Relaxed structures from a DFT study of an adatom of Mn on free-standing monolayer 2H-MoS2

They can include metastable forms and reference structures, such as a clean host or a free molecule. Learned potentials proposed many of the starting structures, and made any amorphous part.

A slab (MnMo36S72, charge +2, net moment 5 μB), relaxed in HSE06:
109
Lattice="18.902 0 0 -9.451 16.3696 0 0 0 19" pbc="T T F"
S 0.005 1.806 7.208
S 3.153 1.816 7.191
S 6.302 1.82 7.177
S 9.451 1.819 7.177
S 12.6 1.816 7.191
S 15.747 1.805 7.209
S -1.575 4.536 7.186
S 1.577 4.543 7.181
S 4.728 4.546 7.178
S 7.876 4.546 7.177
S 11.024 4.546 7.178
S 14.174 4.543 7.181
S -3.153 7.274 7.176
S 0.002 7.274 7.176
S 3.155 7.275 7.181
S 6.305 7.275 7.191
S 9.447 7.275 7.191
S 12.597 7.276 7.182
S -4.735 10.009 7.186
S -1.575 10.007 7.176
S 1.584 10.009 7.186
S 4.739 10.005 7.208
S 7.876 10.001 7.22
S 11.012 10.006 7.209
S -6.309 12.743 7.209
S -3.152 12.736 7.181
S 0.002 12.736 7.181
S 3.159 12.743 7.208
S -7.873 15.461 7.22
S -4.727 15.464 7.191
S -1.575 15.464 7.178
S 1.577 15.464 7.191
S 4.725 15.461 7.22
S 6.304 12.733 7.255
S 9.449 12.733 7.256
S 7.876 15.457 7.255
Mo 6.305 0.004 8.731
Mo 9.447 0.004 8.731
Mo -1.575 2.726 8.749
Mo 1.583 2.734 8.742
Mo 4.731 2.73 8.731
Mo 7.876 2.728 8.727
Mo 11.021 2.73 8.731
Mo 14.169 2.734 8.742
Mo 0.001 5.456 8.728
Mo 3.153 5.455 8.728
Mo 6.302 5.451 8.731
Mo 9.45 5.451 8.731
Mo 12.599 5.455 8.728
Mo 15.75 5.456 8.728
Mo -4.727 8.184 8.728
Mo -1.575 8.185 8.723
Mo 1.576 8.184 8.728
Mo 4.725 8.175 8.742
Mo 11.027 8.176 8.742
Mo -6.302 10.914 8.749
Mo -3.15 10.915 8.728
Mo 0 10.915 8.728
Mo 3.152 10.914 8.749
Mo -4.717 13.645 8.742
Mo -1.575 13.645 8.728
Mo 1.567 13.645 8.742
Mo 0.023 0.009 8.782
Mo 3.162 0.007 8.754
Mo 12.591 0.006 8.754
Mo 15.73 0.008 8.784
Mo 7.876 8.172 8.754
Mo 6.304 10.889 8.783
Mo 9.447 10.889 8.784
Mo 7.876 13.641 8.796
Mo -7.857 13.656 8.783
Mo 4.708 13.656 8.783
S 3.166 1.836 10.291
S 6.307 1.823 10.279
S 9.446 1.822 10.279
S 12.586 1.835 10.291
S 0.016 1.852 10.303
S 15.737 1.852 10.303
S 4.727 4.547 10.279
S 7.876 4.54 10.279
S 11.025 4.546 10.279
S -1.575 4.558 10.282
S 1.579 4.558 10.281
S 14.173 4.558 10.281
S -3.148 7.277 10.274
S -0.002 7.277 10.273
S 3.142 7.267 10.281
S 6.294 7.254 10.291
S 9.457 7.254 10.291
S 12.609 7.267 10.281
S -4.716 9.998 10.282
S -1.575 10.001 10.274
S 1.566 9.998 10.282
S 4.704 9.973 10.303
S 7.875 9.962 10.322
S 11.048 9.974 10.303
S -6.263 12.729 10.303
S -3.138 12.73 10.281
S -0.011 12.73 10.281
S 3.114 12.729 10.303
S 6.25 12.702 10.34
S 9.503 12.702 10.341
S -7.84 15.481 10.321
S -4.703 15.466 10.291
S -1.575 15.462 10.279
S 1.554 15.465 10.291
S 4.69 15.48 10.322
S 7.877 15.519 10.341
Mn 7.877 13.641 11.824

A slab (MnMo36S72, charge +2, net moment 5 μB), relaxed in HSE06:
109
Lattice="18.902 0 0 -9.451 16.3696 0 0 0 19" pbc="T T F"
S 3.145 1.828 7.208
S 6.299 1.822 7.178
S 9.453 1.822 7.178
S 12.607 1.829 7.209
S -1.576 4.527 7.225
S 1.58 4.538 7.208
S 4.726 4.547 7.182
S 7.875 4.549 7.172
S 11.025 4.547 7.182
S 14.171 4.538 7.208
S -3.152 7.263 7.188
S 0.001 7.263 7.188
S 3.152 7.273 7.178
S 6.301 7.274 7.172
S 9.449 7.274 7.172
S 12.599 7.272 7.178
S -4.729 10.001 7.174
S -1.575 9.998 7.173
S 1.578 10.002 7.174
S 4.728 10.004 7.178
S 7.875 10.003 7.182
S 11.022 10.003 7.178
S -6.311 12.736 7.188
S -3.154 12.734 7.173
S 0.005 12.734 7.173
S 3.162 12.738 7.188
S 6.312 12.732 7.208
S 9.441 12.731 7.208
S -7.891 15.469 7.224
S -4.735 15.467 7.188
S -1.575 15.464 7.174
S 1.586 15.468 7.188
S 4.743 15.47 7.224
S 0.005 1.821 7.263
S 15.748 1.821 7.264
S 7.878 15.455 7.264
Mo 6.303 0.003 8.727
Mo 9.449 0.003 8.727
Mo 4.737 2.733 8.739
Mo 7.876 2.732 8.724
Mo 11.015 2.733 8.74
Mo 3.16 5.464 8.739
Mo 6.304 5.458 8.724
Mo 9.447 5.458 8.724
Mo 12.591 5.464 8.74
Mo -1.576 8.184 8.73
Mo 1.578 8.185 8.728
Mo 4.728 8.183 8.724
Mo 7.875 8.18 8.724
Mo 11.023 8.183 8.724
Mo 14.173 8.185 8.728
Mo -3.151 10.912 8.72
Mo 0.001 10.913 8.72
Mo 3.151 10.911 8.728
Mo 6.299 10.901 8.74
Mo 9.452 10.9 8.739
Mo 12.599 10.909 8.727
Mo -4.726 13.641 8.73
Mo -1.575 13.642 8.72
Mo 1.576 13.642 8.73
Mo 3.154 0.003 8.756
Mo 12.598 0.004 8.756
Mo -1.574 2.742 8.802
Mo 1.606 2.746 8.783
Mo 14.147 2.746 8.784
Mo 0.004 5.458 8.756
Mo 15.746 5.457 8.757
Mo 4.728 13.637 8.756
Mo 7.877 13.606 8.783
Mo 11.025 13.635 8.756
Mo -9.438 16.362 8.802
Mo 6.29 16.362 8.802
S 3.196 1.823 10.306
S 6.315 1.819 10.279
S 9.437 1.819 10.279
S 12.556 1.824 10.306
S 7.875 4.55 10.274
S -1.576 4.586 10.319
S 1.602 4.584 10.306
S 4.742 4.557 10.284
S 11.009 4.557 10.284
S 14.149 4.585 10.306
S -3.155 7.292 10.285
S 0.004 7.292 10.285
S 3.157 7.287 10.279
S 6.302 7.274 10.274
S 9.448 7.274 10.274
S 12.593 7.288 10.279
S -4.723 10.005 10.273
S -1.575 10.008 10.27
S 1.572 10.005 10.273
S 4.718 9.991 10.279
S 7.875 9.984 10.284
S 11.032 9.99 10.279
S -6.288 12.718 10.285
S -3.146 12.729 10.27
S -0.004 12.73 10.27
S 3.138 12.72 10.285
S 6.283 12.69 10.306
S 9.471 12.689 10.306
S -7.84 15.439 10.318
S 4.692 15.441 10.319
S -4.708 15.455 10.285
S -1.575 15.457 10.273
S 1.558 15.456 10.285
S 0.047 1.843 10.352
S 15.709 1.844 10.353
S 7.878 15.408 10.353
Mn 17.328 0.908 11.828

A slab (MnMo36S72, charge +1, net moment 6 μB), relaxed in HSE06:
109
Lattice="18.902 0 0 -9.451 16.3696 0 0 0 19" pbc="T T F"
S 3.152 1.818 7.033
S 6.301 1.82 7.017
S 9.452 1.819 7.01
S 12.603 1.82 7.017
S 15.751 1.819 7.033
S -1.578 4.538 7.026
S 1.578 4.538 7.026
S 4.727 4.545 7.016
S 7.876 4.546 7.009
S 11.026 4.546 7.009
S 14.175 4.546 7.016
S -3.151 7.273 7.012
S 0 7.268 7.015
S 3.151 7.273 7.012
S 6.302 7.274 7.01
S 9.451 7.274 7.009
S 12.6 7.274 7.01
S -4.728 10.004 7.012
S -1.576 10.003 7.01
S 1.576 10.003 7.01
S 4.728 10.004 7.012
S 7.877 10.002 7.016
S 11.024 10.002 7.016
S -6.309 12.733 7.027
S -3.156 12.735 7.016
S 0 12.733 7.011
S 3.157 12.735 7.016
S 6.31 12.733 7.027
S 9.451 12.73 7.033
S -4.732 15.467 7.028
S -1.576 15.462 7.013
S 1.577 15.462 7.013
S 4.733 15.467 7.028
S 0 1.811 7.056
S -7.881 15.462 7.057
S 7.882 15.463 7.057
Mo 0 -0.001 8.607
Mo 3.16 0.011 8.589
Mo 6.305 0.002 8.568
Mo 9.452 0.001 8.56
Mo 12.598 0.002 8.567
Mo 15.742 0.011 8.589
Mo 1.591 2.731 8.588
Mo 4.733 2.732 8.572
Mo 7.879 2.729 8.56
Mo 11.024 2.73 8.56
Mo 14.169 2.733 8.572
Mo 17.313 2.731 8.588
Mo 0 5.453 8.57
Mo 3.155 5.458 8.566
Mo 6.304 5.457 8.56
Mo 9.451 5.456 8.557
Mo 12.598 5.457 8.56
Mo 15.747 5.459 8.566
Mo -1.576 8.184 8.559
Mo 1.576 8.183 8.559
Mo 4.727 8.183 8.559
Mo 7.876 8.18 8.56
Mo 11.025 8.181 8.56
Mo 14.175 8.184 8.559
Mo -3.152 10.912 8.56
Mo 0 10.913 8.557
Mo 3.151 10.912 8.56
Mo 6.301 10.907 8.567
Mo 9.45 10.903 8.572
Mo 12.601 10.907 8.567
Mo -4.728 13.642 8.572
Mo -1.575 13.642 8.561
Mo 1.576 13.642 8.56
Mo 4.728 13.642 8.572
Mo 7.881 13.626 8.588
Mo 11.022 13.625 8.589
S 0.001 1.85 10.146
S 3.174 1.833 10.135
S 6.313 1.822 10.115
S 9.452 1.82 10.109
S 12.59 1.822 10.115
S 15.728 1.833 10.135
S 7.879 4.548 10.108
S 11.023 4.549 10.108
S -1.584 4.564 10.122
S 1.584 4.563 10.122
S 4.735 4.555 10.114
S 14.167 4.556 10.115
S -3.153 7.28 10.109
S 0 7.279 10.11
S 3.152 7.28 10.109
S 6.302 7.274 10.108
S 9.451 7.27 10.108
S 12.6 7.274 10.108
S -4.722 9.998 10.11
S -1.574 10.004 10.106
S 1.574 10.003 10.106
S 4.722 9.998 10.11
S 7.872 9.99 10.115
S 11.029 9.99 10.115
S -6.29 12.714 10.123
S -3.146 12.729 10.111
S 0 12.73 10.107
S 3.146 12.729 10.111
S 6.291 12.715 10.122
S 9.451 12.703 10.135
S -7.849 15.443 10.148
S 7.849 15.443 10.148
S -4.706 15.459 10.123
S -1.569 15.459 10.111
S 1.57 15.459 10.11
S 4.707 15.459 10.123
Mn 0.001 0.003 11.991

A slab (MnMo36S72, charge +1, net moment 6 μB), relaxed in HSE06:
109
Lattice="18.902 0 0 -9.451 16.3696 0 0 0 19" pbc="T T F"
S 0.002 1.819 7.013
S 3.151 1.824 6.988
S 6.302 1.82 6.978
S 9.452 1.82 6.978
S 12.604 1.824 6.991
S 15.751 1.82 7.015
S -1.575 4.539 6.999
S 1.58 4.544 6.989
S 4.728 4.548 6.979
S 7.877 4.548 6.976
S 11.026 4.548 6.981
S 14.173 4.544 6.991
S -3.151 7.27 6.984
S 0.001 7.27 6.983
S 3.152 7.275 6.978
S 6.302 7.275 6.976
S 9.45 7.274 6.976
S 12.6 7.274 6.979
S -4.726 10.002 6.977
S -1.575 10.001 6.977
S 1.577 10.003 6.977
S 4.727 10.003 6.979
S 7.876 10.002 6.98
S 11.025 10.002 6.978
S -6.305 12.733 6.982
S -3.152 12.733 6.977
S 0.003 12.733 6.977
S 3.156 12.734 6.983
S 6.306 12.73 6.989
S 9.447 12.729 6.989
S -7.883 15.464 6.998
S -4.729 15.463 6.982
S -1.574 15.462 6.977
S 1.58 15.464 6.983
S 4.734 15.464 6.998
S 7.877 15.459 7.014
Mo 3.152 0.004 8.538
Mo 6.302 0.001 8.527
Mo 9.451 0.001 8.527
Mo 12.601 0.003 8.539
Mo 1.592 2.737 8.545
Mo 4.732 2.731 8.531
Mo 7.877 2.73 8.526
Mo 11.021 2.73 8.533
Mo 14.163 2.738 8.547
Mo 0.004 5.456 8.539
Mo 3.156 5.46 8.531
Mo 6.303 5.457 8.526
Mo 9.45 5.457 8.526
Mo 12.597 5.46 8.533
Mo 15.748 5.456 8.54
Mo -4.727 8.185 8.528
Mo -1.575 8.184 8.529
Mo 1.577 8.185 8.527
Mo 4.727 8.184 8.526
Mo 7.876 8.182 8.526
Mo 11.025 8.184 8.526
Mo -6.301 10.911 8.527
Mo -3.15 10.913 8.524
Mo 0.001 10.913 8.525
Mo 3.151 10.912 8.527
Mo 6.3 10.907 8.532
Mo 9.452 10.906 8.532
Mo -4.726 13.642 8.528
Mo -1.574 13.642 8.524
Mo 1.577 13.642 8.528
Mo 4.729 13.638 8.539
Mo 7.877 13.624 8.545
Mo 11.025 13.637 8.538
Mo -1.573 2.735 8.559
Mo -9.445 16.366 8.558
Mo 6.297 16.366 8.559
S 0.016 1.826 10.106
S 3.171 1.823 10.087
S 6.307 1.819 10.076
S 9.445 1.819 10.077
S 12.582 1.823 10.088
S 15.74 1.827 10.107
S 7.876 4.548 10.075
S -1.574 4.566 10.094
S 1.59 4.562 10.087
S 4.734 4.551 10.078
S 11.019 4.551 10.079
S 14.163 4.563 10.089
S -3.153 7.282 10.079
S 0.003 7.282 10.079
S 3.154 7.28 10.076
S 6.302 7.274 10.075
S 9.45 7.274 10.075
S 12.598 7.281 10.077
S -4.724 10.004 10.074
S -1.575 10.005 10.073
S 1.575 10.004 10.074
S 4.723 9.998 10.077
S 7.876 9.994 10.078
S 11.029 9.998 10.077
S -6.295 12.726 10.078
S -3.148 12.731 10.073
S -0.001 12.731 10.073
S 3.146 12.727 10.079
S 6.295 12.712 10.087
S 9.459 12.712 10.087
S 7.877 15.444 10.106
S -7.859 15.45 10.093
S -4.718 15.459 10.078
S -1.575 15.459 10.074
S 1.569 15.459 10.079
S 4.71 15.451 10.094
Mn 17.328 0.91 12.024

A slab (MnMo36S72, net moment 5 μB), relaxed in HSE06:
109
Lattice="18.902 0 0 -9.451 16.3696 0 0 0 19" pbc="T T F"
S -0.01 1.813 6.941
S 3.148 1.822 6.917
S 6.3 1.818 6.909
S 9.452 1.818 6.909
S 12.605 1.822 6.917
S 15.763 1.813 6.942
S -1.575 4.534 6.935
S 1.576 4.543 6.917
S 4.726 4.547 6.909
S 7.876 4.547 6.905
S 11.026 4.547 6.909
S 14.175 4.543 6.917
S -3.149 7.268 6.918
S -0.001 7.268 6.917
S 3.149 7.275 6.908
S 6.301 7.276 6.905
S 9.452 7.276 6.905
S 12.603 7.275 6.909
S -4.725 10.004 6.912
S -1.575 10.002 6.913
S 1.575 10.004 6.911
S 4.725 10.005 6.908
S 7.876 10.004 6.909
S 11.027 10.005 6.909
S -6.306 12.737 6.918
S -3.152 12.733 6.913
S 0.002 12.733 6.913
S 3.156 12.737 6.917
S 6.305 12.734 6.917
S 9.447 12.733 6.917
S -7.887 15.467 6.935
S -4.732 15.463 6.918
S -1.575 15.46 6.911
S 1.582 15.463 6.918
S 4.737 15.467 6.935
S 7.876 15.473 6.941
Mo 3.15 0.007 8.471
Mo 6.301 0.001 8.459
Mo 9.451 0.001 8.46
Mo 12.602 0.008 8.471
Mo 15.755 0.002 8.503
Mo 18.898 0.002 8.502
Mo 1.582 2.732 8.463
Mo 4.73 2.73 8.459
Mo 7.876 2.729 8.455
Mo 11.022 2.73 8.459
Mo 14.171 2.732 8.464
Mo 17.327 2.724 8.502
Mo 0.006 5.452 8.471
Mo 3.154 5.459 8.459
Mo 6.302 5.458 8.453
Mo 9.45 5.458 8.454
Mo 12.598 5.459 8.459
Mo 15.745 5.452 8.471
Mo -4.726 8.185 8.46
Mo -1.575 8.184 8.463
Mo 1.576 8.185 8.458
Mo 4.726 8.185 8.454
Mo 7.876 8.183 8.453
Mo 11.026 8.184 8.455
Mo -6.301 10.912 8.46
Mo -3.15 10.913 8.46
Mo 0 10.913 8.459
Mo 3.151 10.912 8.458
Mo 6.3 10.909 8.459
Mo 9.452 10.909 8.459
Mo -4.726 13.642 8.463
Mo -1.575 13.642 8.46
Mo 1.576 13.642 8.463
Mo 4.732 13.638 8.471
Mo 7.876 13.634 8.464
Mo 11.02 13.638 8.471
S 3.163 1.828 10.017
S 6.305 1.821 10.006
S 9.447 1.821 10.006
S 12.59 1.828 10.018
S 7.876 4.549 10.002
S -1.575 4.566 10.03
S 1.589 4.553 10.017
S 4.732 4.551 10.004
S 11.02 4.551 10.004
S 14.163 4.553 10.018
S -3.153 7.278 10.011
S 0.004 7.278 10.01
S 3.154 7.278 10.005
S 6.302 7.275 10.001
S 9.449 7.275 10.002
S 12.598 7.278 10.006
S -4.726 10.003 10.007
S -1.575 10.005 10.008
S 1.576 10.003 10.006
S 4.725 10 10.005
S 7.876 9.997 10.004
S 11.027 10 10.006
S -6.3 12.728 10.011
S -3.149 12.731 10.009
S -0.001 12.731 10.008
S 3.15 12.727 10.01
S 6.302 12.717 10.017
S 9.449 12.717 10.017
S -7.86 15.451 10.03
S -4.721 15.462 10.011
S -1.575 15.461 10.007
S 1.571 15.462 10.011
S 4.709 15.451 10.03
S -0.004 1.816 10.064
S 15.757 1.816 10.065
S 7.876 15.465 10.065
Mn 17.337 0.906 12.095

A slab (MnMo36S72, net moment 3 μB), relaxed in HSE06:
109
Lattice="18.902 0 0 -9.451 16.3696 0 0 0 19" pbc="T T F"
S 7.876 4.545 7.345
S 6.299 7.276 7.345
S 9.453 7.276 7.345
S 3.146 1.814 7.39
S 6.299 1.814 7.356
S 9.454 1.814 7.356
S 12.607 1.814 7.39
S -1.575 4.502 7.441
S 1.569 4.545 7.39
S 4.722 4.545 7.355
S 11.031 4.545 7.355
S 14.184 4.545 7.39
S -3.146 7.261 7.376
S -0.004 7.261 7.376
S 3.146 7.275 7.356
S 12.607 7.275 7.356
S -4.724 10.004 7.361
S -1.575 9.999 7.364
S 1.574 10.004 7.361
S 4.723 10.008 7.356
S 7.876 10.008 7.355
S 11.029 10.008 7.356
S -6.31 12.742 7.376
S -3.154 12.734 7.364
S 0.004 12.734 7.364
S 3.161 12.742 7.376
S 6.3 12.739 7.39
S 9.453 12.739 7.39
S -7.914 15.482 7.441
S -4.739 15.463 7.376
S -1.575 15.458 7.361
S 1.59 15.463 7.376
S 4.765 15.482 7.441
S -0.008 1.813 7.485
S 15.76 1.814 7.485
S 7.876 15.469 7.485
Mo 3.161 0.001 8.948
Mo 9.449 -0.002 8.911
Mo 12.592 0.001 8.948
Mo 4.738 2.732 8.913
Mo 7.876 2.728 8.898
Mo 11.015 2.732 8.913
Mo -3.156 5.464 8.948
Mo 0.007 5.464 8.948
Mo 3.16 5.465 8.913
Mo 6.303 5.458 8.893
Mo 9.449 5.458 8.893
Mo 12.593 5.465 8.913
Mo -4.725 8.187 8.911
Mo -1.575 8.186 8.919
Mo 1.576 8.187 8.911
Mo 4.726 8.185 8.898
Mo 7.876 8.182 8.893
Mo 11.027 8.184 8.898
Mo -6.298 10.912 8.911
Mo -3.149 10.913 8.909
Mo 0 10.913 8.909
Mo 3.149 10.912 8.911
Mo 6.298 10.901 8.913
Mo 9.454 10.901 8.913
Mo -7.872 13.632 8.948
Mo -4.724 13.64 8.919
Mo -1.575 13.64 8.909
Mo 1.574 13.64 8.919
Mo 4.723 13.632 8.948
Mo -3.148 16.368 8.911
Mo 15.758 0.003 9.031
Mo 18.896 0.002 9.031
Mo 17.327 2.722 9.031
Mo 1.615 2.75 8.955
Mo 14.138 2.75 8.955
Mo 7.876 13.596 8.955
S 7.876 4.55 10.441
S 6.304 7.273 10.441
S 9.449 7.273 10.441
S 3.2 1.828 10.486
S 6.315 1.821 10.454
S 9.438 1.821 10.454
S 12.553 1.828 10.486
S -1.575 4.588 10.516
S 1.608 4.584 10.486
S 4.743 4.557 10.453
S 11.01 4.557 10.453
S 14.144 4.584 10.486
S -3.155 7.296 10.474
S 0.005 7.296 10.474
S 3.16 7.285 10.454
S 12.593 7.285 10.454
S -4.723 10.004 10.457
S -1.575 10.009 10.459
S 1.574 10.004 10.457
S 4.721 9.99 10.454
S 7.876 9.984 10.453
S 11.031 9.99 10.454
S -6.285 12.717 10.474
S -3.145 12.729 10.459
S -0.004 12.729 10.459
S 3.135 12.717 10.474
S 6.285 12.684 10.486
S 9.468 12.685 10.486
S -7.84 15.439 10.516
S 4.691 15.439 10.516
S -4.705 15.454 10.474
S -1.575 15.458 10.458
S 1.555 15.454 10.474
S 7.876 15.306 10.649
S 0.133 1.895 10.65
S 15.62 1.895 10.65
Mn 17.327 0.909 11.655

A slab (MnMo36S72, charge -1, net moment 2 μB), relaxed in r2SCAN+rVV10:
109
Lattice="19.0338 0 0 -9.5169 16.4837 0 0 0 19" pbc="T T F"
S -0.001 1.82 7.415
S 3.169 1.826 7.403
S 6.343 1.83 7.393
S 9.519 1.83 7.393
S 12.693 1.826 7.403
S 15.863 1.82 7.415
S -1.586 4.573 7.396
S 1.585 4.578 7.392
S 4.759 4.579 7.393
S 7.931 4.581 7.393
S 11.104 4.579 7.393
S 14.277 4.578 7.392
S -3.172 7.326 7.388
S 0 7.326 7.388
S 3.172 7.328 7.392
S 6.348 7.332 7.403
S 9.514 7.332 7.403
S 12.69 7.328 7.392
S -4.763 10.076 7.396
S -1.586 10.073 7.388
S 1.591 10.076 7.396
S 4.768 10.08 7.415
S 7.931 10.076 7.432
S 11.094 10.08 7.415
S -6.355 12.825 7.415
S -3.173 12.819 7.392
S 0.002 12.819 7.392
S 3.183 12.825 7.415
S -7.933 15.566 7.432
S -4.764 15.567 7.403
S -1.586 15.568 7.393
S 1.593 15.567 7.403
S 4.762 15.566 7.432
S 6.358 12.828 7.482
S 9.504 12.828 7.482
S 7.931 15.553 7.482
Mo 6.347 0 8.95
Mo 9.515 0 8.95
Mo 4.76 2.749 8.95
Mo 7.931 2.747 8.947
Mo 11.103 2.749 8.95
Mo -3.171 5.498 8.947
Mo -0.001 5.498 8.947
Mo 3.171 5.496 8.947
Mo 6.344 5.493 8.95
Mo 9.519 5.493 8.95
Mo 12.692 5.496 8.947
Mo -4.754 8.241 8.947
Mo -1.586 8.242 8.943
Mo 1.583 8.241 8.947
Mo -3.169 10.986 8.947
Mo -0.002 10.986 8.947
Mo -1.586 13.734 8.947
Mo 0.03 0.012 8.99
Mo 3.178 0.003 8.972
Mo 12.685 0.003 8.972
Mo 15.833 0.012 8.99
Mo -1.586 2.754 8.966
Mo 1.587 2.757 8.956
Mo 14.275 2.757 8.957
Mo 4.751 8.236 8.957
Mo 7.931 8.236 8.972
Mo 11.112 8.236 8.957
Mo -6.338 10.986 8.966
Mo 3.167 10.986 8.966
Mo 6.349 10.957 8.991
Mo 9.513 10.958 8.99
Mo -4.749 13.732 8.956
Mo 1.578 13.732 8.957
Mo 7.93 13.736 9.023
Mo -7.905 13.756 8.99
Mo 4.734 13.755 8.99
S 3.178 1.844 10.513
S 6.347 1.832 10.503
S 9.515 1.833 10.503
S 12.684 1.844 10.513
S 0.011 1.86 10.525
S 15.851 1.86 10.525
S -1.586 4.591 10.508
S 1.586 4.59 10.506
S 4.757 4.58 10.503
S 7.931 4.576 10.503
S 11.105 4.58 10.503
S 14.277 4.59 10.507
S -3.169 7.328 10.502
S -0.003 7.328 10.502
S 3.163 7.321 10.507
S 6.337 7.315 10.513
S 9.525 7.315 10.514
S 12.7 7.321 10.507
S 4.739 10.049 10.525
S 11.123 10.049 10.525
S -4.747 10.067 10.508
S -1.586 10.07 10.502
S 1.576 10.067 10.508
S -6.314 12.816 10.525
S -3.163 12.814 10.506
S -0.009 12.814 10.506
S 3.142 12.816 10.525
S -4.744 15.567 10.513
S -1.586 15.566 10.503
S 1.573 15.567 10.513
S 7.931 10.045 10.551
S -7.906 15.582 10.551
S 4.734 15.582 10.551
S 6.218 12.747 10.696
S 9.644 12.748 10.697
S 7.931 15.714 10.697
Mn 7.931 13.737 11.612

A slab (MnMo36S72, charge -1, net moment 4 μB), relaxed in r2SCAN+rVV10:
109
Lattice="19.0338 0 0 -9.5169 16.4837 0 0 0 19" pbc="T T F"
S 0 1.823 7.134
S 3.173 1.831 7.12
S 6.344 1.832 7.11
S 9.515 1.832 7.11
S 12.687 1.831 7.119
S 15.859 1.823 7.134
S -1.587 4.574 7.117
S 1.585 4.579 7.115
S 4.757 4.579 7.111
S 7.929 4.579 7.11
S 11.102 4.579 7.11
S 14.274 4.579 7.114
S -3.174 7.327 7.112
S -0.001 7.326 7.112
S 3.172 7.327 7.115
S 6.345 7.326 7.12
S 9.514 7.326 7.12
S 12.687 7.327 7.115
S -4.764 10.077 7.117
S -1.587 10.074 7.112
S 1.589 10.076 7.117
S 4.765 10.077 7.134
S 7.929 10.068 7.135
S 11.094 10.077 7.134
S -6.353 12.827 7.134
S -3.174 12.822 7.115
S -0.001 12.822 7.115
S 3.179 12.827 7.134
S -7.927 15.572 7.135
S -4.76 15.57 7.12
S -1.588 15.568 7.11
S 1.585 15.57 7.119
S 4.753 15.571 7.134
S 6.355 12.827 7.181
S 9.503 12.828 7.181
S 7.93 15.556 7.18
Mo 0.033 0.005 8.701
Mo 3.178 0.004 8.681
Mo 6.349 0.002 8.666
Mo 9.51 0.002 8.666
Mo 12.681 0.004 8.68
Mo 15.826 0.003 8.7
Mo 7.93 2.748 8.662
Mo -1.587 2.754 8.681
Mo 1.59 2.754 8.674
Mo 4.761 2.752 8.666
Mo 11.098 2.752 8.665
Mo 14.269 2.754 8.673
Mo -3.171 5.496 8.666
Mo -0.003 5.496 8.667
Mo 3.174 5.494 8.665
Mo 6.342 5.489 8.666
Mo 9.517 5.489 8.666
Mo 12.685 5.494 8.665
Mo -4.757 8.244 8.666
Mo -1.587 8.242 8.664
Mo 1.583 8.244 8.667
Mo 4.755 8.235 8.674
Mo 7.93 8.234 8.681
Mo 11.104 8.235 8.674
Mo -6.341 10.987 8.681
Mo -3.174 10.987 8.667
Mo -0.001 10.987 8.666
Mo 3.166 10.986 8.681
Mo 6.357 10.957 8.7
Mo 9.501 10.957 8.7
Mo -4.753 13.739 8.674
Mo -1.587 13.74 8.665
Mo 1.578 13.739 8.673
Mo 7.928 13.738 8.748
Mo -7.912 13.766 8.7
Mo 4.738 13.765 8.7
S 3.182 1.843 10.226
S 6.348 1.834 10.218
S 9.512 1.834 10.217
S 12.677 1.843 10.225
S 0.008 1.854 10.235
S 15.85 1.854 10.234
S -1.588 4.588 10.224
S 1.587 4.587 10.221
S 4.758 4.579 10.22
S 7.93 4.575 10.217
S 11.102 4.579 10.219
S 14.272 4.587 10.22
S -3.171 7.328 10.218
S -0.003 7.328 10.218
S 3.165 7.321 10.221
S 6.34 7.312 10.226
S 9.52 7.311 10.225
S 12.693 7.321 10.221
S -4.752 10.069 10.224
S -1.587 10.072 10.218
S 1.577 10.069 10.224
S 4.742 10.054 10.235
S 11.116 10.055 10.235
S -6.323 12.819 10.235
S -3.166 12.819 10.221
S -0.009 12.82 10.221
S 3.148 12.819 10.234
S -4.745 15.573 10.226
S -1.587 15.569 10.219
S 1.57 15.573 10.225
S 7.929 10.036 10.257
S 6.291 12.79 10.276
S 9.567 12.791 10.276
S -7.899 15.587 10.258
S 4.724 15.587 10.257
S 7.93 15.63 10.276
Mn 7.928 13.738 11.89
